Relaxed structures from a DFT study of Al on Zn's site at the threading screw (c-type) dislocation in ZnO (P63mc)

They can include metastable forms and reference structures, such as a clean host or a free molecule. Learned potentials proposed many of the starting structures, and made any amorphous part.

The defect in the dipole's cell (AlO336Zn335), relaxed in r2SCAN:
672
Lattice="17.7143 -19.567 2.6031 20.9673 19.567 -2.603 0 0 10.4225" pbc="T T T"
O 27.651 12.116 -1.488
O 18.044 12.113 -1.39
O 16.449 14.888 -1.358
O 21.238 12.124 -1.26
O 24.451 12.123 -1.294
Zn 14.748 10.253 -1.068
O 22.849 14.946 -1.093
O 19.627 14.957 -1.141
Zn 16.388 7.49 -0.858
Zn 27.699 10.235 -0.911
Zn 16.376 12.988 -0.851
Zn 26.087 7.429 -0.778
Zn 18.002 10.238 -0.792
O 21.24 17.758 -0.82
Zn 19.607 7.44 -0.67
Zn 21.231 10.24 -0.675
Zn 24.468 10.24 -0.715
Zn 26.094 13.038 -0.701
Zn 17.981 4.659 -0.582
Zn 22.851 7.439 -0.643
Zn 19.614 13.047 -0.639
Zn 22.853 13.038 -0.59
Zn 24.484 4.637 -0.537
Zn 21.224 4.658 -0.481
Zn 17.981 15.839 -0.521
Zn 21.235 15.832 -0.39
Zn 19.61 1.886 -0.236
Zn 22.852 1.882 -0.223
O 35.632 1.866 -0.234
O 5.128 4.656 -0.111
Zn 24.404 -0.879 0.129
Zn 1.882 0.903 0.105
Zn 5.12 0.893 0.098
O 32.3 1.86 0.076
O 8.303 4.782 0.083
Zn 14.581 -0.883 0.182
Zn 8.315 0.849 0.189
Zn 37.31 0.898 0.159
O 9.765 2.136 0.17
O 34.031 4.647 0.246
Zn 27.609 -0.846 0.252
Zn 33.975 0.895 0.292
O 9.991 7.47 0.414
Zn 16.335 -3.66 0.517
Zn 26.025 -3.666 0.542
Zn 6.73 3.668 0.499
O 11.644 4.657 0.6
O 11.595 10.279 0.561
O 30.948 -4.617 0.713
Zn 30.821 -1.506 0.735
Zn 11.535 1.545 0.75
O 30.803 4.633 0.718
O 13.21 7.48 0.782
Zn 27.593 -6.578 0.932
Zn 29.127 -3.902 0.942
Zn 13.122 -3.586 0.856
Zn 9.827 3.93 0.924
Zn 8.28 6.585 0.854
O 29.237 7.435 0.92
O 14.799 10.297 0.915
Zn 32.484 3.589 0.964
O 8.281 -4.619 1.091
O 13.441 2.003 1.077
O 14.828 4.706 1.135
O 16.418 7.483 1.121
O 27.631 10.236 1.067
O 16.402 13.089 1.125
Zn 11.562 -6.501 1.244
O 32.736 -1.938 1.215
O 9.958 -1.717 1.205
O 27.613 4.606 1.17
Zn 11.536 6.534 1.214
O 26.025 7.43 1.198
O 18.019 10.276 1.185
Zn 30.855 -6.508 1.32
O 29.252 1.718 1.258
O 19.608 7.437 1.308
O 22.826 7.434 1.337
O 21.222 10.262 1.304
O 24.43 10.264 1.263
O 19.621 13.094 1.34
O 26.041 13.085 1.28
Zn 9.948 -9.328 1.385
O 5.105 -4.621 1.408
O 17.984 4.618 1.398
O 24.44 4.598 1.446
Zn 30.916 6.487 1.358
Zn 13.132 9.347 1.382
O 22.83 13.08 1.388
Zn 9.973 -3.694 1.51
O 21.207 4.617 1.5
Zn 29.302 9.303 1.541
O 18.008 15.911 1.46
Zn 8.35 -6.516 1.616
O 6.719 -1.814 1.582
O 26.061 1.762 1.637
Zn 29.305 3.697 1.592
Zn 14.717 12.153 1.55
O 21.227 15.889 1.588
Zn 32.48 -3.791 1.721
O 3.508 -1.813 1.747
O 16.343 1.775 1.662
O 19.578 1.811 1.746
Zn 13.142 3.833 1.654
Zn 27.688 6.502 1.712
Zn 14.748 6.594 1.652
Zn 16.355 9.359 1.702
O 35.715 -1.776 1.753
O 22.821 1.807 1.76
Zn 26.063 9.301 1.804
Zn 17.982 12.127 1.84
Zn 27.668 12.074 1.752
Zn 16.357 14.911 1.831
Zn 17.963 6.525 1.9
Zn 19.596 9.318 1.89
Zn 22.836 9.314 1.928
Zn 24.458 12.114 1.938
Zn 6.763 -3.744 2.008
Zn 16.326 3.727 1.992
Zn 21.21 6.523 2.007
Zn 24.454 6.508 1.951
Zn 21.217 12.115 1.97
O 17.912 -0.989 2.08
O 21.184 -0.975 2.076
O 24.455 -0.986 2.12
O 1.878 0.982 2.088
O 5.14 0.984 2.086
O 37.289 0.996 2.143
Zn 26.089 3.712 2.055
Zn 19.596 14.915 2.093
Zn 22.844 14.902 2.137
Zn 3.515 -3.739 2.179
O 14.551 -1.046 2.214
O 8.36 1.014 2.19
Zn 19.573 3.739 2.176
Zn 22.826 3.735 2.193
Zn 8.27 -0.924 2.276
Zn 11.066 -0.64 2.255
Zn 30.446 0.709 2.288
Zn 27.614 0.872 2.331
Zn 14.621 0.963 2.285
O 33.937 1.043 2.327
O 19.588 -14.915 2.442
O 19.564 -3.751 2.362
O 22.817 -3.749 2.385
O 27.761 -1.135 2.379
Zn 5.135 -0.957 2.445
Zn 34.012 -0.946 2.368
Zn 21.236 17.687 2.403
O 16.32 -14.919 2.543
O 16.313 -3.753 2.495
O 26.062 -3.764 2.532
Zn 1.902 -0.948 2.499
Zn 37.343 -0.94 2.508
Zn 17.948 0.95 2.453
Zn 21.192 0.955 2.488
Zn 24.435 0.957 2.481
O 6.755 3.76 2.489
O 17.961 -12.133 2.633
O 21.209 -12.12 2.599
O 19.583 -9.326 2.636
O 17.959 -6.53 2.606
O 21.197 -6.527 2.55
O 24.448 -6.535 2.649
O 30.588 -1.146 2.614
O 24.425 -12.073 2.718
O 22.816 -9.307 2.667
O 11.544 1.124 2.691
O 14.716 -12.121 2.824
O 16.348 -9.342 2.755
O 14.72 -6.575 2.813
O 13.073 -3.799 2.844
Zn 16.28 -1.805 2.846
Zn 19.549 -1.828 2.795
Zn 22.798 -1.826 2.82
Zn 3.509 1.829 2.809
O 8.35 6.575 2.83
O 26.073 -9.322 2.856
O 27.685 -6.532 2.91
O 29.25 -3.7 2.92
Zn 6.725 1.829 2.913
Zn 35.673 1.812 2.937
O 9.951 3.856 2.875
Zn 17.975 -15.881 3.022
Zn 21.211 -15.886 2.995
O 13.099 -9.326 3.02
Zn 25.991 -1.848 2.975
O 32.435 3.784 2.953
O 11.468 -12.125 3.134
Zn 17.961 -4.623 3.116
Zn 21.181 -4.624 3.06
Zn 24.398 -4.634 3.148
Zn 5.105 4.635 3.11
Zn 14.741 -15.898 3.203
Zn 19.595 -13.084 3.184
Zn 22.811 -13.081 3.228
Zn 19.587 -7.445 3.224
O 11.488 -6.514 3.224
Al 29.159 -1.937 3.242
Zn 9.82 1.925 3.214
O 11.599 6.507 3.197
Zn 16.368 -13.088 3.294
Zn 17.989 -10.277 3.301
Zn 21.198 -10.263 3.261
Zn 16.387 -7.463 3.348
Zn 22.797 -7.43 3.252
O 30.908 -6.443 3.308
Zn 14.768 -4.676 3.314
O 30.846 6.497 3.339
Zn 24.399 -10.227 3.381
O 9.88 -9.32 3.363
Zn 26.008 -7.447 3.435
Zn 27.558 -4.659 3.446
Zn 13.189 -1.938 3.407
Zn 8.255 4.689 3.389
Zn 34.136 4.665 3.412
O 13.202 9.309 3.361
Zn 13.145 -13.077 3.546
Zn 14.767 -10.263 3.489
O 9.768 -3.84 3.479
Zn 32.566 1.925 3.513
O 29.245 9.304 3.521
O 14.798 12.141 3.528
Zn 27.64 -10.231 3.638
Zn 13.164 -7.457 3.646
O 8.25 -6.552 3.596
O 13.137 3.591 3.622
O 29.13 3.811 3.566
O 14.783 6.469 3.626
Zn 9.924 7.458 3.633
O 32.505 -3.607 3.713
O 27.608 6.537 3.692
O 16.399 9.304 3.68
O 27.633 12.101 3.73
Zn 11.551 -10.271 3.798
Zn 29.24 -7.42 3.752
Zn 11.544 -4.629 3.816
O 26.023 9.315 3.782
Zn 11.536 10.274 3.796
O 18.023 12.118 3.816
O 16.428 14.948 3.804
Zn 30.797 -4.6 3.932
Zn 30.901 4.613 3.918
Zn 11.475 4.65 3.854
O 17.992 6.474 3.879
O 24.42 6.478 3.931
O 19.618 9.294 3.868
O 22.829 9.302 3.907
O 24.444 12.136 3.917
Zn 9.949 -7.464 4.012
O 6.684 -3.65 3.997
O 11.346 -1.37 3.97
O 30.723 1.311 4.045
O 16.364 3.652 3.97
O 26.016 3.654 4.042
O 21.211 6.484 3.985
Zn 13.119 7.453 4.031
O 21.232 12.122 3.95
Zn 29.304 7.439 4.136
Zn 14.74 10.265 4.145
O 19.626 14.942 4.074
O 22.852 14.948 4.117
O 3.473 -3.678 4.158
O 19.581 3.683 4.154
O 22.801 3.68 4.171
Zn 9.561 -2.144 4.346
O 8.187 -0.789 4.256
O 14.604 0.843 4.283
O 27.496 0.814 4.298
Zn 12.762 1.732 4.344
Zn 14.681 4.619 4.327
Zn 16.342 7.445 4.348
Zn 27.687 10.223 4.309
Zn 16.364 13.04 4.333
Zn 8.277 -4.768 4.375
O 5.073 -0.876 4.423
O 34.076 -0.818 4.397
O 17.924 0.894 4.429
Zn 28.929 2.107 4.417
Zn 27.622 4.742 4.442
Zn 26.044 7.469 4.44
Zn 17.977 10.237 4.41
O 21.259 17.751 4.384
O 1.875 -0.887 4.477
O 37.339 -0.874 4.486
O 21.168 0.898 4.466
O 24.378 0.884 4.458
Zn 19.579 7.44 4.536
Zn 21.214 10.239 4.536
Zn 24.449 10.257 4.498
Zn 26.088 13.049 4.512
Zn 5.111 -4.66 4.634
Zn 32.51 -1.92 4.638
Zn 17.928 4.648 4.631
Zn 22.825 7.447 4.569
Zn 19.603 13.032 4.573
Zn 22.844 13.042 4.622
Zn 21.187 4.661 4.729
Zn 24.431 4.656 4.672
Zn 17.979 15.81 4.699
O 16.338 -1.875 4.835
O 19.575 -1.874 4.776
O 22.819 -1.877 4.8
O 3.538 1.878 4.79
Zn 16.229 1.862 4.791
Zn 21.235 15.826 4.817
Zn 6.689 -1.873 4.905
O 26.06 -1.873 4.95
Zn 35.702 -1.866 4.888
O 6.83 1.867 4.897
Zn 25.984 1.891 4.944
O 35.721 1.89 4.927
O 17.966 -15.808 5.002
O 21.219 -15.814 4.976
O 21.206 -4.65 5.039
Zn 3.491 -1.884 4.985
O 29.212 -1.938 4.998
Zn 19.535 1.884 4.967
Zn 22.777 1.889 4.996
O 24.466 -4.653 5.13
O 17.955 -4.649 5.096
O 10.159 1.889 5.145
O 5.161 4.647 5.093
O 14.713 -15.814 5.182
O 19.598 -13.035 5.162
O 22.837 -13.026 5.209
O 21.215 -10.236 5.24
O 19.59 -7.444 5.203
O 22.835 -7.433 5.23
O 16.348 -13.036 5.272
O 17.983 -10.258 5.278
O 16.376 -7.487 5.325
O 14.784 -4.775 5.293
Zn 17.962 -0.883 5.303
Zn 21.19 -0.891 5.306
Zn 1.912 0.904 5.316
Zn 5.166 0.894 5.315
Zn 17.975 -17.73 5.436
O 24.45 -10.219 5.358
O 26.082 -7.445 5.41
O 27.715 -4.655 5.407
O 13.322 -2.129 5.381
Zn 24.414 -0.879 5.362
Zn 14.769 -0.84 5.397
Zn 8.506 0.887 5.394
Zn 37.361 0.903 5.368
O 8.414 4.658 5.359
O 34.138 4.771 5.394
O 13.111 -13.005 5.522
O 14.73 -10.235 5.467
Zn 27.678 -0.84 5.451
Zn 34.169 0.88 5.532
O 32.676 2.115 5.49
O 27.704 -10.236 5.616
O 13.098 -7.46 5.629
Zn 19.586 -3.674 5.595
Zn 22.816 -3.681 5.614
O 10.004 7.456 5.612
Zn 19.601 -14.938 5.674
O 29.334 -7.434 5.73
Zn 16.355 -3.66 5.707
Zn 6.751 3.665 5.73
Zn 16.373 -14.941 5.779
Zn 21.205 -12.116 5.832
O 11.493 -10.262 5.779
Zn 17.988 -6.48 5.832
Zn 21.201 -6.479 5.785
O 11.443 -4.648 5.813
Zn 26.038 -3.667 5.787
O 11.635 4.654 5.826
O 11.595 10.262 5.775
Zn 17.995 -12.136 5.866
Zn 19.597 -9.3 5.868
Zn 22.805 -9.286 5.906
Zn 24.427 -6.481 5.886
O 30.945 -4.59 5.905
O 30.798 4.636 5.916
Zn 14.783 -12.115 6.044
Zn 24.398 -12.092 5.965
Zn 16.4 -9.334 5.989
O 9.877 -7.466 5.995
Zn 11.553 -1.538 5.963
Zn 8.335 6.499 6.048
O 13.199 7.455 6.007
Zn 26.033 -9.301 6.087
Zn 14.808 -6.578 6.065
Zn 27.646 -6.492 6.134
Zn 13.261 -3.923 6.135
Zn 29.237 -3.571 6.114
Zn 30.912 1.535 6.06
Zn 9.963 3.591 6.067
O 29.231 7.465 6.119
O 14.803 10.268 6.124
Zn 13.162 -9.329 6.249
Zn 32.62 3.92 6.242
O 8.261 -4.696 6.349
O 9.649 -1.995 6.29
O 14.806 4.622 6.299
O 16.403 7.448 6.325
O 27.646 10.28 6.287
O 16.454 13.006 6.31
Zn 11.558 -12.135 6.375
Zn 11.551 -6.526 6.427
O 13.13 1.723 6.413
O 29.009 1.969 6.363
O 27.602 4.684 6.42
O 26.017 7.467 6.418
O 18.029 10.233 6.387
Zn 11.522 6.504 6.452
Zn 30.904 6.517 6.545
O 19.613 7.427 6.515
O 22.827 7.438 6.548
O 21.229 10.26 6.515
O 24.433 10.279 6.476
O 26.058 13.103 6.491
Zn 9.952 -9.336 6.592
Zn 30.838 -6.46 6.558
O 5.104 -4.609 6.614
O 32.538 -1.752 6.594
O 17.984 4.621 6.614
Zn 13.135 9.326 6.59
O 19.636 13.081 6.553
O 22.844 13.085 6.601
Zn 13.114 3.698 6.718
O 21.213 4.615 6.71
O 24.437 4.608 6.652
Zn 14.741 12.13 6.741
O 18.041 15.907 6.688
O 16.371 1.818 6.788
Zn 14.736 6.517 6.824
Zn 29.309 9.329 6.754
O 21.255 15.89 6.796
Zn 8.339 -6.586 6.865
Zn 9.947 -3.826 6.867
Zn 32.446 -3.754 6.893
O 6.749 -1.767 6.878
O 35.776 -1.824 6.88
O 19.585 1.816 6.95
O 26.07 1.766 6.917
Zn 29.285 3.816 6.94
Zn 16.356 9.326 6.903
O 3.519 -1.807 6.966
O 22.826 1.808 6.977
Zn 27.682 6.574 6.955
Zn 26.075 9.341 7.022
Zn 17.963 6.528 7.109
Zn 19.612 9.302 7.102
Zn 22.847 9.318 7.14
Zn 18.021 12.072 7.054
Zn 24.478 12.13 7.15
Zn 16.467 14.783 7.09
Zn 6.763 -3.721 7.208
Zn 16.326 3.748 7.215
Zn 21.216 6.52 7.219
Zn 24.457 6.516 7.165
Zn 21.238 12.112 7.184
O 17.946 -0.977 7.291
O 21.207 -0.974 7.289
O 24.476 -0.987 7.345
O 1.901 0.982 7.3
O 5.173 0.997 7.298
Zn 26.087 3.722 7.263
Zn 19.635 14.902 7.3
Zn 22.872 14.908 7.348
O 17.995 -17.68 7.418
Zn 3.517 -3.734 7.396
O 14.727 -1.006 7.398
O 37.319 0.984 7.357
O 8.535 1.053 7.427
Zn 19.578 3.741 7.382
Zn 22.833 3.735 7.409
Zn 8.471 -0.956 7.5
O 27.838 -1.049 7.452
Zn 12.023 0.648 7.466
Zn 14.82 0.931 7.485
O 34.089 1.007 7.527
O 22.834 -3.752 7.594
O 19.584 -3.746 7.576
Zn 34.275 -0.919 7.631
Zn 31.477 -0.591 7.611
Zn 17.957 0.963 7.65
Zn 27.781 0.963 7.554
Zn 21.285 17.683 7.622
O 19.613 -14.912 7.654
O 16.333 -3.751 7.698
Zn 37.374 -0.954 7.718
Zn 1.911 -0.947 7.713
Zn 5.147 -0.943 7.671
Zn 21.196 0.957 7.7
Zn 24.447 0.956 7.703
O 6.77 3.758 7.709
O 16.356 -14.905 7.759
O 17.982 -12.126 7.845
O 21.229 -12.124 7.811
O 19.596 -9.327 7.847
O 17.972 -6.53 7.813
O 21.21 -6.532 7.763
O 26.086 -3.744 7.765
O 24.467 -12.121 7.939
O 22.834 -9.321 7.882
O 24.455 -6.53 7.864
O 11.543 -1.114 7.905
O 14.757 -12.074 8.023
O 16.367 -9.326 7.966
O 14.742 -6.563 8.042
Zn 19.577 -1.822 8.012
Zn 22.823 -1.83 8.031
O 30.9 1.132 8.025
Zn 3.536 1.835 8.016
O 8.362 6.578 8.023
O 26.075 -9.336 8.063
O 27.688 -6.563 8.107
O 13.137 -3.846 8.087
O 29.328 -3.792 8.095
Zn 16.361 -1.821 8.121
Zn 26.1 -1.8 8.12
Zn 6.806 1.811 8.062
O 10.012 3.805 8.055
Zn 18 -15.877 8.235
Zn 21.234 -15.885 8.205
O 13.104 -9.313 8.229
Zn 35.749 1.837 8.206
O 32.494 3.846 8.196
Zn 17.984 -4.626 8.317
Zn 21.2 -4.627 8.27
Zn 5.12 4.624 8.333
Zn 14.768 -15.883 8.394
Zn 19.611 -13.083 8.397
Zn 22.828 -13.091 8.444
O 11.481 -12.107 8.359
Zn 19.599 -7.446 8.435
O 11.488 -6.494 8.41
Zn 24.424 -4.623 8.365
Zn 13.267 -1.916 8.425
O 11.597 6.517 8.432
Zn 16.384 -13.074 8.501
Zn 18.001 -10.274 8.516
Zn 21.21 -10.267 8.474
Zn 22.811 -7.439 8.462
O 30.917 -6.48 8.54
Zn 8.316 4.679 8.526
O 30.843 6.49 8.527
Zn 24.417 -10.262 8.586
O 9.884 -9.291 8.574
Zn 16.409 -7.458 8.575
Zn 26.015 -7.457 8.636
Zn 14.833 -4.678 8.6
Zn 27.627 -4.664 8.587
Zn 29.21 -1.92 8.627
Zn 9.897 1.942 8.619
Zn 32.625 1.933 8.566
O 13.203 9.319 8.571
Zn 14.783 -10.229 8.705
O 13.32 3.845 8.687
Zn 34.197 4.681 8.699
O 29.249 9.292 8.732
O 14.816 12.124 8.727
Zn 13.198 -12.99 8.774
Zn 27.64 -10.25 8.846
Zn 13.165 -7.442 8.847
O 8.303 -6.457 8.84
O 32.66 -3.862 8.841
O 9.95 -3.581 8.836
O 14.836 6.556 8.805
O 29.286 3.586 8.91
O 27.655 6.457 8.93
Zn 9.919 7.453 8.854
O 16.422 9.332 8.884
Zn 11.553 -10.246 9.013
Zn 29.241 -7.432 8.964
Zn 11.543 4.63 9.026
O 26.045 9.289 8.998
Zn 11.53 10.258 9.003
Zn 11.613 -4.64 9.068
Zn 30.851 -4.6 9.128
O 18.014 6.484 9.092
O 24.443 6.464 9.143
O 19.635 9.292 9.082
O 22.841 9.296 9.118
Zn 9.969 -7.439 9.246
O 6.723 -3.643 9.186
O 31.087 -1.451 9.23
O 11.742 1.381 9.18
O 26.059 3.639 9.241
O 16.405 3.654 9.205
Zn 30.957 4.635 9.167
O 21.232 6.481 9.197
Zn 13.136 7.46 9.222
O 3.505 -3.675 9.374
O 19.619 3.68 9.361
O 22.838 3.678 9.386
Zn 29.318 7.431 9.366
Zn 8.406 -4.609 9.542
O 8.485 -0.834 9.498
O 14.903 0.795 9.466
Zn 6.744 -7.432 9.561
Zn 10.327 -1.724 9.56
O 5.165 -0.885 9.647
O 34.272 -0.813 9.596
O 27.789 0.821 9.554
O 18.022 0.883 9.629
Zn 29.607 1.737 9.624
Zn 13.529 2.149 9.556
Zn 27.735 4.61 9.619
Zn 14.812 4.77 9.583
Zn 32.904 -2.16 9.695
O 1.921 -0.89 9.691
O 37.394 -0.879 9.696
O 21.231 0.897 9.678
O 24.476 0.894 9.679
Zn 5.161 -4.639 9.848
Zn 6.86 -1.853 10.008
O 19.55 -1.871 9.993
O 22.807 -1.876 10.013
O 3.503 1.879 9.997
O 16.257 -1.861 10.105
O 26.048 -1.865 10.118
O 6.745 1.883 10.05
Zn 16.404 1.877 10.112
Zn 26.163 1.853 10.061
O 17.978 -15.81 10.216
O 21.23 -15.809 10.185
O 21.187 -4.648 10.25
Zn 3.555 -1.876 10.188
Zn 35.803 -1.888 10.204
O 24.44 -4.653 10.344
O 17.925 -4.642 10.3
O 14.728 -15.808 10.384
O 19.594 -13.03 10.375
O 22.833 -13.037 10.421
O 19.57 -7.438 10.415
O 22.817 -7.435 10.44
O 12.927 -1.882 10.357
O 16.349 -13.026 10.482
O 17.966 -10.239 10.493
O 21.204 -10.236 10.452
Zn 17.921 -0.888 10.52
Zn 21.174 -0.893 10.516
O 24.432 -10.237 10.562
O 26.037 -7.49 10.614
O 16.333 -7.441 10.55
O 27.611 -4.776 10.569
O 14.672 -4.652 10.57
O 29.026 -2.125 10.581
Zn 18.001 -17.732 10.651
O 14.725 -10.224 10.683
O 13.127 -13.005 10.75
O 27.695 -10.243 10.828
O 13.081 -7.45 10.826
Zn 19.565 -3.676 10.805
Zn 22.797 -3.679 10.827
Zn 19.612 -14.933 10.885
O 29.317 -7.446 10.95
Zn 16.389 -14.93 10.983
Zn 21.207 -12.118 11.043
O 11.49 -10.256 10.99
Zn 21.188 -6.478 10.995
O 11.451 -4.649 11.04
Zn 17.994 -12.121 11.077
Zn 19.59 -9.295 11.08
Zn 22.799 -9.29 11.111
Zn 17.972 -6.47 11.051
Zn 24.411 -6.483 11.09
Zn 24.404 -12.112 11.163
Zn 16.384 -9.299 11.202
O 9.886 -7.454 11.221
Zn 14.795 -12.098 11.27
Zn 26.011 -9.336 11.299
Zn 14.75 -6.494 11.261
Zn 13.156 -9.311 11.462
Zn 11.554 -12.132 11.576
O 17.957 -17.688 12.632
